Simulation summary

crystal, symmetry, system, theory, remark, result
cubic trinickel silicide (Ni3Si), Pm-3m, "substitutional zinc impurity at the nickel site, element-rich limits at μ_i = μ_i(pure element) or where a vacancy formation energy reaches zero, other compounds neglected", PBEsol on r²SCAN geometries, not checked against measurements, "solution energy (Ni-rich, Zn from bulk Zn) 0.38 eV; solution energy (Si-rich, Zn from bulk Zn) -0.33 eV"
hexagonal Ti2AlN, P6_3/mmc, substitutional zinc impurity at the nitrogen site, RPBE on r²SCAN geometries, not checked against measurements, solution energy (against bulk Zn and N2) 6.83 eV
Cr_i in a-SiN:H ([H] = 20 at.%), -, "charge state +3, E_F at midgap, averaged over the lowest-energy site of each cell", r²SCAN+rVV10 on r²SCAN geometries, not checked against measurements; the glass is a bond-switching model; the glass settled further in some cells; the guest binds to a flaw of the glass in some cells, solution energy (against bulk Cr) 4.14 eV; solution energy (against a free Cr atom) 0.39 eV
amorphous phase of Al3O3N, -, "one triplet O2 molecule, lowest-energy site in one cell, centered 2.18 Å from the nearest atom of the pristine glass, shortest contact O–Al 2.16 Å", rev-vdW-DF2 on r²SCAN+rVV10 geometries, "not checked against measurements; a learned potential made the glass; the search can miss sites where the gas takes an electron or reacts; the gas is partly an ion, which semilocal DFT favours; another electronic state may be lower", "solution energy (from the free gas, negative if bound) 1.17 eV"
orthorhombic rhodium monosilicide (RhSi), Pnma, "substitutional cadmium impurity at the rhodium site, element-rich limits at μ_i = μ_i(pure element) or where a vacancy formation energy reaches zero, other compounds neglected", PBEsol on r²SCAN geometries, not checked against measurements, "solution energy (Rh-rich, Cd from bulk Cd) 2.84 eV; solution energy (Si-rich, Cd from bulk Cd) 1.07 eV"
hexagonal tantalum disilicide (TaSi2), P6_222, "boron at an interstitial site, most favorable position, B surrounded by 4 Si and 4 Ta atoms, supplied by B2H6 decomposition with H2 evolution", RPBE on rescaled r²SCAN geometries, not checked against measurements, solution energy (without zero-point energy) 1.74 eV; solution energy (with zero-point energy from r2SCAN) 1.42 eV
hexagonal niobium disilicide (NbSi2), P6_222, "phosphorus at an interstitial site, most favorable position, P surrounded by 4 Si and 4 Nb atoms, supplied by PH3 decomposition with H2 evolution", PBEsol on rescaled r²SCAN geometries, not checked against measurements, solution energy (without zero-point energy) 2.89 eV; solution energy (with zero-point energy from r2SCAN) 2.72 eV
Y interstitial in a-Ru37Ta37N26, -, "relaxed from the largest voids, site-averaged", PBEsol on r²SCAN geometries, not checked against measurements; a learned potential made the glass, solution energy (against bulk Y) -0.78 eV